SiH$_3$ adsorbed on Ru/Si-terminated CsCl-type RuSi(110) precovered with 14.4 Si per nm², A = 0.97 nm² / rev-vdW-DF2 (remark: this method missed its lab check on clean surfaces; the surface itself rearranges) / formation energy with SiH$_4$(g) and H$_2$(g) as reference states -0.44 eV / adsorption energy penalty vs. the clean surface (positive = weaker binding) 0.90 eV
amorphous SiO$_2$ with 4.1 × 10¹⁴ OH groups/cm², reaction O-H* + O-Ta(NtBu)(NMe2)2* → (O)2Ta(NtBu)(NMe2)* + HNMe2 (later ligand exchange; following O-H* + Ta(NtBu)(NMe2)3 → O-Ta(NtBu)(NMe2)2* + HNMe2; the grafted Ta is bonded to one O of the surface), simulation cell of area 1.45 nm² / r2SCAN+rVV10 (remark: one patch of a glass that a learned potential made; so low a frequency is only rough) / lower limit of the transition-state imaginary vibrational frequency 54 1/cm
MgZnO2 in Pmc21, Pb on Zn's site, an ordered alloy, in the growth that favours it most, with chemical potentials relative to the elements of 0 eV for Pb and -0.79 eV for Zn / r2SCAN with HSE06 band edges (remark: the host itself is unstable; the chemical potentials are unsure; an unsure finite-size correction; not checked against measurements) / ΔE$_f$(q = +2) with the Fermi energy at the VBM -1.91 eV
Ti$_5$Si$_3$(0001), Si/Ti-terminated: cyclo[CH(SiI$_2$)CHCHCHCH]* → cyclo[CH(SiI)CHCHCHCH]* + I* / r2SCAN+rVV10//rev-vdW-DF2 (remark: the same calculation in rev-vdW-DF2 missed its lab check; the surface itself rearranges; run without spin, with rev-vdW-DF2's change with spin added; the program warned about an electronic state) / reaction barrier measured from the adsorbed reactant 0.74 eV
inverse spinel Zn$_2$SnO$_4$ in P4$_1$22, No. 91, Pd$_{\mathrm{i}}$ / DFT-r2SCAN (remark: this charge state isn't settled) / palladium Bader net charge at a total defect charge of +2 0.95 e
hydroxylated monoclinic HfO2(001), with 7.6 bridging OH per nm², reaction O-H* + Ta(NtBu)(NEt2)3 → O-Ta(NtBu)(NEt2)2* + HNEt2 (first ligand exchange), 1.06 nm² cell / rev-vdW-DF2//r2SCAN+rVV10 (remark: not checked against measurements) / precursor-state adsorption energy before reaction (negative = bound) -1.40 eV / net reaction energy including product desorption, from separated reactants to separated products -0.63 eV / reaction energy for the lowest-energy site found, between separated reactants and separated products -2.11 eV / reaction energy from separated reactants to adsorbed products, before desorption -1.50 eV / desorption energy E$_{des}$ (gaseous product) 0.87 eV
a-In-Ga-O (cation ratio In:Ga = 1:1), O atom (bonded to 1 In and 2 Ga; 2.96 Å from the defect) at an O vacancy with one H 2.5 Å away (charge -1; as H on metal; the missing O was bonded to 3 In; the metals nearest to the vacant site are In at 1.6 Å, In at 1.9 Å, In at 2.2 Å, Ga at 3.2 Å and In at 3.5 Å) / LAK on r2SCAN geometries (remark: such values missed their lab check; a learned potential made the glass; metals trap two of the electrons, and in HSE06 such forms are almost never as stable as charge +1) / C_Q(¹⁷O) 4.47 MHz
non-crystalline In–Ga–Zn oxide with [In]:[Ga]:[Zn] = 1:1:4, H atom (neighbours Zn at 1.64 Å (which has 3 O), Zn at 1.73 Å (4 O); nearest O at 2.68 and 2.73 Å) at an O vacancy with one H 2.2 Å away (charge 0; as H on metal; the missing O was bonded to 4 Zn; the metals nearest to the vacant site are Zn at 1.5 Å, Zn at 2.3 Å, Zn at 2.9 Å, Zn at 3.1 Å and Zn at 3.2 Å) / LAK on r2SCAN geometries (remark: a learned potential made the glass; it may ionize in a larger cell; this form is never the stable one in HSE06) / site-projected s spin magnetisation (PAW sphere) 0.006 electrons
alpha-Al$_2$O$_3$, Os$_{\mathrm{Al}}$, charge +3, spin 1, about C1 symmetry, nucleus: O with 1 Os at 1.84 Å and 3 Al at 1.94 to 2.19 Å, 1.84 Å from the atom with the most spin / r2SCAN on HSE06 geometries / ¹⁷O quadrupolar coupling constant C$_Q$ 3.33 MHz / Voronoi atomic spin population ρ 0.127 electrons
gas-phase dissociative ionization e⁻ + GaCpMe2 → GaMe2⁺ + Cp + 2 e⁻ / CCSD(T)//ωB97X-D3(BJ) (remark: not checked against measurements) / thermodynamic threshold energy at 0 K 9.00 eV
In_Si defect near the interface between amorphous SiO$_2$ and the amorphous InGaZnO$_4$ beneath it, site in the amorphous SiO$_2$ film, 0.9 Å off interface 2, CN = 4 (O) / TASK (remark: one site in one model; one charge is only metastable; includes a wider rearrangement of the stack; involves a charge at which the stack's own anions bond to each other; not converged with the cell's size; the same calculation in HSE06 missed its lab check) / Fermi level above the amorphous InGaZnO$_4$ VBM at which charge states +1 and 0 have equal formation energy -1.28 eV
a-In-Zn-O (cation ratio In:Zn = 1:3), O atom (neighbours Zn at 1.90 Å (which has 4 O), Zn at 2.01 Å (4 O), Zn at 2.02 Å (4 O), In at 2.08 Å (5 O); 2.39 Å from the defect) at an O vacancy (charge +2; the missing O was bonded to 2 In and 2 Zn; nearest metals Zn at 2.1 Å, Zn at 2.5 Å, In at 2.5 Å, Zn at 2.9 Å and In at 2.9 Å) / r2SCAN with a full core hole (remark: such values missed their lab check; a learned potential made the glass; includes a lasting rearrangement of the glass) / shift in the O K-edge absorption threshold with respect to the same atom without the defect -0.17 eV / change in oxygen K-edge X-ray absorption centroid energy from that of the same atom without the defect 0.19 eV